DFT results

GaAlAsP (Pm) (-3% uniaxial strain along [010]) was studied in optB88-vdW, where its harmonic mean of the directional hole effective masses equals 0.226 m0.
Within PBEsol, BaSnZr2O6 (#25) (-0.5% (001) biaxial strain) (remark: doubtful) is found to have a harmonic mean of the directional hole effective masses of 2.339 m0.
Within PBE, ordered Hf0.25Zr0.5Ti0.25O2 (#82) is found to have a harmonic mean of the directional hole effective masses of 1.593 m0.
An atomically thin sheet of Sb2SSeI2 (in-plane strain: +1.5%, biaxial) was studied in PBE+D3 (remark: doubtful), where its harmonic mean of the directional hole effective masses equals 2.667 m0.
Ge2SbS2I3 (Cmcm) (at 0.5 GPa) was studied in LDA (remark: doubtful), where its harmonic mean of the directional hole effective masses equals 1.368 m0.
Within PBE, BaPbZr2O6 (#25) is found to have a harmonic mean of the directional hole effective masses of 0.714 m0.
Hg2CrO4 (#15) was studied in AM05, where its harmonic mean of the directional hole effective masses equals 0.600 m0.
Within TPSS, BaNi2Sb2O8 (#146) (remark: doubtful) is found to have a harmonic mean of the directional hole effective masses of 7.095 m0.